Simulation summary

At the r2SCAN+rVV10 level, orthorhombic cesium lead bromide shows a square root of the a-axis mean-square displacement of Cs at 298 K of 0.165 Å, an rms displacement of Cs along the b axis at 298 K of 0.163 Å, a 298 K rms displacement ⟨u_c²⟩^(1/2) of cesium atoms of 0.162 Å, a square root of the a-axis mean-square displacement of Pb at 298 K of 0.160 Å, an rms displacement of Pb along the b axis at 298 K of 0.133 Å and a 298 K rms displacement ⟨u_c²⟩^(1/2) of lead atoms of 0.152 Å.

According to r2SCAN, Sc3BO6 [Cmc2_1, no. 36] has a square root of the a-axis mean-square displacement of Sc at 298 K of 0.063 Å, an rms displacement of Sc along the b axis at 298 K of 0.068 Å, a 298 K rms displacement ⟨u_c²⟩^(1/2) of scandium atoms of 0.063 Å, a square root of the a-axis mean-square displacement of B at 298 K of 0.069 Å, an rms displacement of B along the b axis at 298 K of 0.065 Å and a 298 K rms displacement ⟨u_c²⟩^(1/2) of boron atoms of 0.060 Å.

According to r2SCAN, TaScSi2O8 [I-4m2, no. 119] has a 298 K rms displacement ⟨u_c²⟩^(1/2) of scandium atoms of 0.058 Å, a 298 K rms displacement ⟨u_⊥c²⟩^(1/2) of scandium atoms of 0.057 Å, a 298 K rms displacement ⟨u_c²⟩^(1/2) of tantalum atoms of 0.045 Å, a 298 K rms displacement ⟨u_⊥c²⟩^(1/2) of tantalum atoms of 0.048 Å, a 298 K rms displacement ⟨u_c²⟩^(1/2) of silicon atoms of 0.046 Å and a 298 K rms displacement ⟨u_⊥c²⟩^(1/2) of silicon atoms of 0.056 Å.

At the r2SCAN level, open-framework silicon (Si24) shows a square root of the a-axis mean-square displacement of Si at 298 K of 0.082 Å, an rms displacement of Si along the b axis at 298 K of 0.081 Å and a 298 K rms displacement ⟨u_c²⟩^(1/2) of silicon atoms of 0.078 Å.